Computed values

We ran DFT-r2SCAN on Hf7IrPd16Sn8 (Fm-3m, no. 225) and found that its volume is 17.4 Å³/atom.
When Ta2Mn3Si (P63/mmc) is calculated with DFT-r2SCAN, the density is 11.39 g/cm³, the energy above competing phases is -16 meV/atom, the cohesive energy is 5.39 eV/atom and the states at Fermi level is 0.74 per eV per atom.